According to r²SCAN+rVV10, an O atom (bonded to H and Si, and to Al of the surface) of intact adsorbed SiMe3(OH) on amorphous Al₂O₃ with 7.2 OH groups/nm² (adsorbed at a surface density of 0.90 × 10¹⁴ per cm²) (remark: one small patch, and a learned potential made the glass; the surface is metastable, as it has a lower form) has a d(O–H) of 0.97 Å, a d(O–Si) of 1.70 Å, a distance from adsorbate O to the bonded surface Al atom of 1.97 Å and a vertical distance above the highest heavy atom of the adsorbate-free surface of 0.0 Å.

At the r²SCAN+rVV10 level, an O atom (in C2H4O2; bonded to H and C) of reacted acetic acid (turned into C3H7O2 (with CH3 from the slab, on Si)) on α-cristobalite SiO2(101) with 2.4 OSiMe3 and 2.4 OH per nm² (coverage 0.61 per nm²) (remark: one of several forms of this termination; other products may be lower) shows a d(O–H) of 0.97 Å, a d(O–C) of 1.40 Å and a vertical distance above the highest heavy atom of the adsorbate-free surface of -1.8 Å.